atomic N adsorbed on amorphous SiO2 with 4.1 F per nm², 0.69/nm² coverage / RPBE-D3//r2SCAN+rVV10 (remark: not checked against measurements; distant slab atoms move, so it may depend on the cell's size; one small patch, and a learned potential made the glass; the surface is metastable, as it has a lower form; a bond of the surface opens) / E$_{ads}$ (negative for stable adsorption) -1.04 eV / E$_{ad}$ referenced to 0.5 N$_{2}$ 4.02 eV
amorphous InGaZnO4 (cooled at 270 K/ps), O atom (bonded to 3 In and 1 Zn; 3.03 Å from the defect) at interstitial H (charge -1; as H on metal; nearest metals In at 1.8 Å, Zn at 2.0 Å, Zn at 2.5 Å, Ga at 3.2 Å and Zn at 3.2 Å) / r2SCAN (remark: not checked against measurements; a learned potential made the glass; usually not the lowest form at this charge; includes a lasting rearrangement of the glass; without the cell's charged background, about 0.2 eV higher per unit of positive charge; with the core hole its sign may differ) / initial-state O 1s core-level shift (CLS) from the mean O binding energy in the defect-free film 0.36 eV / O 1s BE shift (initial state only, same atom, defective minus pristine) -0.07 eV